zinc-blende SiGe [F-43m], mercury substituting for silicon, an ordered alloy, charge -1, spin 1/2, about Cs symmetry, nucleus: Ge with 4 Si at 2.39 to 2.40 Å, 3.82 Å from the atom with the most spin by PBEsol on HSE06 geometries (remark: sensitive to the k-mesh) → Voronoi atomic spin population ρ 0.025 electrons
rutile GeO2 [P42/mnm], N on O's site, net spin 1 μB at charge 0 and 0 μB at charge -1 by HSE (remark: such values missed their lab check) → Franck–Condon relaxation energy in charge state 0 after a vertical transition from charge state -1 1.18 eV, Huang–Rhys factor S for relaxation in charge state 0 from the geometry of charge state -1 21, 1D effective phonon energy ħΩ, charge 0, 0/-1 CCD 48 meV, Franck–Condon relaxation energy in charge state -1 after a vertical transition from charge state 0 1.19 eV, Huang–Rhys factor S for relaxation in charge state -1 from the geometry of charge state 0 20, 1D effective phonon energy ħΩ, charge -1, 0/-1 CCD 51 meV
the gas-phase abstraction IrH(CO)4 + Cl → Ir(CO)4 + HCl by ωB97X-D3(BJ) → Δ_rS(298 K, 1 bar) 21.0 J/(mol K), change in zero-point energy on reaction -4.9 kJ/mol
the reaction Al(N(CH3)2)* → Al* + N(CH3)2* on Al/Rh-terminated RhAl(110) precovered with 15.8 Al per nm², 1.01 nm² cell by rev-vdW-DF2 (remark: the surface itself rearranges) → length of the breaking Al-N bond in the transition state 3.04 angstrom, imaginary frequency of the transition state (magnitude, rigid slab) 58 cm^-1, ΔE_ZPE‡ for the forward reaction -0.04 eV
B1 magnesium oxide, complex formed by scandium substituting for magnesium and a missing oxygen atom, charge 0, spin 1/2, about C2v symmetry, nucleus: Sc with 5 O at 2.13 to 2.25 Å, part of the defect and with the most spin by DD-PBE0 on HSE06 geometries (remark: transition-metal guests' couplings missed their lab check; the orbital term is left out, and may be large) → isotropic ⁴⁵Sc hyperfine coupling constant A_iso -58.9 MHz, ⁴⁵Sc dipolar hyperfine coupling constant T (A_∥ = a_iso + 2T) -35.2 MHz
reaction Ir(Me-amd)(CO)2* → Ir(CO)2* + Me-amd* on Ir(111) precovered with 5.6 NH per nm², 1.61 nm² cell, Me-amd: N,N'-dimethylacetamidinate by r2SCAN+rVV10//rev-vdW-DF2 (remark: the same calculation in rev-vdW-DF2 missed its lab check on clean surfaces' barriers; the layer has a lower arrangement that the search missed; the layer rearranges into a higher form than its reference, and a lower one may exist; the search may have missed a lower arrangement of the layer) → activation energy from the adsorbed reactant 0.38 eV, transition-state energy relative to the gas-phase reactant -2.75 eV, coverage-induced shift of the transition-state energy from its clean-surface value, both relative to the gas phase 0.96 eV
rocksalt-structured AlN with 12.5% of its cation sites taken by Li and 25% by Si, fully relaxed, single Al30Si12Li6N48 SQS by HSE06 on r2SCAN+rVV10 geometries (remark: the same calculation in r2SCAN+rVV10 missed its lab check) → relative energy (wurtzite phase = 0) 331.2 meV per formula unit
clean rutile SnO2 (110) surface, ordered monolayer of the phosphonic acid C11H23O3P (R-PO(OH)2 → RPO3H* + H*, R = undec-10-enyl, H* on a surface anion), molecules packed at 4.66 per nm², 2 to a cell by r2SCAN+rVV10 on rev-vdW-DF2 geometries (remark: this kind of calculation missed its lab check; sensitive to the slab's thickness; such changes were mostly too negative; not every molecule is bonded to the surface; protons moved, so the layer isn't quite the equation's product) → ΔΦ (vacuum level shift, no band bending) -1.81 eV
hydroxylated monoclinic HfO2(-111), with 2.3 terminal OH and 2.3 bridging OH per nm², band of the rock of CH3 bonded to Al and Hf (mixed with the rock of CH3 bonded to Al; 2 modes per cell) at the reacting site after the step O-H* + AlMe3 → O-AlMe2* + CH4, 1.3 nm² cell by r2SCAN+rVV10 (remark: the product may have lower forms) → contrib. of named motion to band 53 %
pristine (0001) facet of β-phase Si3N4, Si atom (in H2ISi; bonded to 2 H and I, and to N of the surface) of reacted SiH2I2 (split into H2ISi (on N and Si) and I (on Si)), θ = 0.67 nm⁻² by r2SCAN ΔSCF on r2SCAN+rVV10 geometries (remark: its lab check passed, but had no case like this; the surface is metastable, as it has a lower form; other products may be lower) → Si 2p3/2 binding energy (referenced to the vacuum level of the adsorbate-free surface, calibrated to one measured line) 107.27 eV, Si 2p3/2 relative binding energy (substrate line set to zero) 0.46 eV, initial-state component of the Si 2p3/2 binding energy shift with respect to the substrate line 0.48 eV, relaxation contribution to the Si 2p3/2 chemical shift with respect to the substrate peak -0.02 eV
Ti-doped α-Ga2O3 (R-3c) with 3.12% of the Ga sites substituted (1.3×10²¹ cm⁻³), periodic array of neutral dopants, undoped r2SCAN lattice, site symmetry 1, no SOC by TASK on r2SCAN geometries (remark: not checked against measurements; another form is close in energy, and other methods may prefer it) → Ti character of the CBM 0.3 %, E_c(minority spin) − E_c(majority spin) 0.015 eV
m-zirconia, complex formed by titanium substituting for zirconium and a missing oxygen atom, charge 0, spin 1, on the O site with 3 Zr at a mean 2.09 Å, about C1 symmetry, nucleus: Zr with 6 O at 2.03 to 2.26 Å, 3.39 Å from the atom with the most spin by r2SCAN on HSE06 geometries (remark: hardly checked against measurements for such a metal; the isotropic part lacks core polarization; in a test radical the isotropic part was over 25% off the all-electron value) → ⁹¹Zr anisotropic hyperfine coupling constant b (A∥ = a + 2b) -4.53 MHz
reaction Ru(CH3)(Cp)* → Ru(CH3)* + (Cp)* on Ru(0001) by harmonic transition-state theory on optB88-vdW//rev-vdW-DF2 (remark: the same calculation in rev-vdW-DF2 missed its lab check on barriers; an adsorbate's ring lies on the surface, and has nearly left its metal; DFT didn't follow the whole path) → log₁₀ of the forward rate constant k_f (s⁻¹) at 200 °C 9.0, log₁₀ of the forward rate constant k_f (s⁻¹) at 300 °C 9.7, log₁₀ of the forward rate constant k_f (s⁻¹) at 400 °C 10.2
rhombohedral BaTiO3 [R3m], Sn on Ba's site by r2SCAN with HSE06 band edges (remark: a further charge may be stable) → q_max (stable charge states) 2 e, lower limit of the stable charge states 0.00 e
reaction NbH3Cp2(g) + 2 SiH3N(CH3)2(g) → NbSi2(s) + 2 CpH(g) + 2 CH3NCH2(g) + 9/2 H2(g) by ωB97M-V with measured sublimation enthalpies and rev-vdW-DF2's formation energy of the solid (remark: this method missed its lab check) → ΔH_rxn(298 K) 1.67 eV
capture of a free electron by vapor-phase Cr(C6H6)(CO)2 with dissociation to Cr(C6H6)(CO)⁻ + CO by B2GP-PLYP-D3(BJ)//ωB97X-D3(BJ) (remark: not checked against measurements; a ground state's spin is unsure; spin-contaminated) → thermodynamic threshold (T = 0 K) 1.51 eV
reaction Al(N(CH3)2)3* → Al(N(CH3)2)2* + N(CH3)2* on Al-terminated RuAl(100) precovered with 1.9 Me-amd per nm², 1.61 nm² cell, Me-amd: N,N'-dimethylacetamidinate by rev-vdW-DF2 (remark: this method missed its lab check on clean surfaces' barriers) → activation energy from the adsorbed reactant 0.84 eV, transition-state energy relative to the gas-phase reactant -1.80 eV, coverage-induced shift of the transition-state energy from its clean-surface value, both relative to the gas phase 0.37 eV
bare a-Al2O3 surface, one impact of a neutral 15 eV Ar atom, normal incidence, impact line 0.79 Å from an O atom 0.6 Å below the top and 0.88 Å from an Al atom 1.2 Å below the top, slab at 0 K by r2SCAN molecular dynamics (remark: not checked against measurements; the total energy wasn't well conserved; one trajectory, not a mean; a learned potential made the glass) → kinetic energy of the scattered Ar 1.53 eV, ratio of outgoing to incoming kinetic energy for scattered argon 10.2 %
Ru65Ta35 (amorphous), prepared by the melt-quenching technique by r2SCAN on PBEsol geometries (remark: a learned potential made the glass) → density of states at the Fermi energy N(E_F) 0.77 states/(eV atom)
amorphous Ga-Zn oxide (Ga:Zn = 1:2), O atom (bonded to 1 Ga and 2 Zn; 3.42 Å from the defect) at interstitial H (charge -1; as a hydroxyl; nearest metals Zn at 2.4 Å, Ga at 2.6 Å, Zn at 2.6 Å, Ga at 2.6 Å and Zn at 3.0 Å) by r²SCAN (remark: not checked against measurements; a learned potential made the glass; metals trap two of the electrons, and in HSE06 such forms are almost never as stable as charge +1; without the cell's charged background, about 0.2 eV higher per unit of positive charge; with the core hole its sign may differ) → initial-state O 1s binding energy relative to the average for oxygen in the defect-free film -0.15 eV, initial-state oxygen 1s core-electron binding energy minus that of the same atom without the defect -0.12 eV
Ti (titanium) [P6_3/mmc], osmium at a substitutional site by r²SCAN → magnetic moment on the Os atom 0 μ_B, relaxation volume -5.3 Å3, shortest Os-Ti interatomic distance 2.59 angstrom
F_Se point defect in unsupported puckered 2D GeSe by r2SCAN+rVV10 + SOC (remark: the same atoms are lower as another defect; such values missed their lab check) → (0/−) defect level above the top of the valence band 0.74 eV, (0/−) defect level below the bottom of the conduction band 0.83 eV, position of the 0/-1 defect transition level relative to E_vac -4.23 eV
migration of atomic nitrogen into the Rh(211) stepped surface, 9.9 N/nm² adlayer (7/cell), weakest-bound atom, subsurface ≤ 2.15 Å deep → 2.15–4.3 Å deep, most stable site of each range, rest on the surface by RPBE on rescaled rev-vdW-DF2 geometries (remark: not checked against measurements; a whole plane shifted sideways, so it may depend on the slab's size) → overall energy barrier without zero-point correction 1.10 eV
one Cl atom on free-standing graphene with a divacancy whose 4 rim atoms are replaced by N and O in turn, at the TS for diffusion through the layer by r2SCAN+rVV10 (remark: bonds of the sheet break open) → distance from the midplane of the sheet 1.96 angstrom, Bader charge on Cl -0.11 e, m_Cl within the PAW augmentation sphere 0.01 μ_B, shortest distance between the guest Cl and the C atoms of the sheet 1.71 angstrom, maximum displacement of the membrane atoms 2.35 angstrom, distortion energy of the sheet 4.66 eV